{"compound": "Mg2Cd3Te5", "space_group": "I-4m2", "method": "DFT-PBEsol", "remark": "without LO-TO splitting", "highest Γ-point phonon frequency [cm-1]": 275}
{"compound": "RbTcF6", "space_group": "Fm-3m", "system": "+1% biaxial strain in the (110) plane", "method": "WC", "remark": "without LO-TO splitting", "highest Γ-point phonon frequency [cm-1]": 656}
{"compound": "ZnNiBa", "space_group": "P63/mmc, no. 194", "method": "MACE-MPA-0 (machine-learned potential)", "remark": "without LO-TO splitting", "highest Γ-point phonon frequency [cm-1]": 144}
{"compound": "AlGaLu3N5", "space_group": "I4mm, no. 107", "method": "PET-OMat-S (machine-learned potential)", "remark": "without LO-TO splitting", "highest Γ-point phonon frequency [cm-1]": 751}
{"compound": "Hf2SSe2Te", "space_group": "P3m1", "method": "rVV10", "remark": "without LO-TO splitting", "highest Γ-point phonon frequency [cm-1]": 281}
{"compound": "AlInN2", "space_group": "P-4m2", "system": "+3% uniaxial strain along [100]", "method": "PBEsol+D4", "remark": "without LO-TO splitting", "highest Γ-point phonon frequency [cm-1]": 634}
{"compound": "CuNiIr", "space_group": "I4mm, no. 107", "method": "DFT-r2SCAN", "remark": "without LO-TO splitting", "highest Γ-point phonon frequency [cm-1]": 264}
{"compound": "GaAlN2", "space_group": "Cm", "system": "+2.25% uniaxial strain along [100]", "method": "DFT-r2SCAN", "remark": "without LO-TO splitting", "highest Γ-point phonon frequency [cm-1]": 711}
{"compound": "B2 RuAl", "space_group": "Pm-3m", "method": "PET-MAD-S 1.6 (machine-learned potential)", "remark": "without LO-TO splitting", "highest Γ-point phonon frequency [cm-1]": 320}
{"compound": "Au4Si", "space_group": "I-42m, no. 121", "system": "-3% [110] uniaxial strain", "method": "DFT-PBEsol", "remark": "without LO-TO splitting", "highest Γ-point phonon frequency [cm-1]": 334}
{"compound": "NiAuTe", "space_group": "F-43m", "system": "on the lattice of NiCuTe", "method": "DFT-PBEsol", "remark": "without LO-TO splitting", "highest Γ-point phonon frequency [cm-1]": 251}
{"compound": "SnGaPd", "space_group": "F-43m, no. 216", "system": "in the PdAlSn lattice", "method": "PET-OMAD-S (machine-learned potential)", "remark": "without LO-TO splitting", "highest Γ-point phonon frequency [cm-1]": 172}
{"compound": "Li2GeTe3", "space_group": "Imm2, no. 44", "method": "DFT-r2SCAN", "remark": "without LO-TO splitting", "highest Γ-point phonon frequency [cm-1]": 333}
{"compound": "NbTl2RbSe4", "space_group": "I-42m, no. 121", "system": "at 2 gigapascals", "method": "MACE-MPA-0 (machine-learned potential)", "remark": "without LO-TO splitting", "highest Γ-point phonon frequency [cm-1]": 296}
{"compound": "HfSi2GeO8", "space_group": "Immm, no. 71", "method": "DFT-r2SCAN", "remark": "without LO-TO splitting", "highest Γ-point phonon frequency [cm-1]": 938}
{"compound": "Rb2Ag2SeTe", "space_group": "P-6m2", "system": "-1% biaxial strain in the (10-10) plane", "method": "PET-MAD-S 1.6 (machine-learned potential)", "remark": "without LO-TO splitting", "highest Γ-point phonon frequency [cm-1]": 160}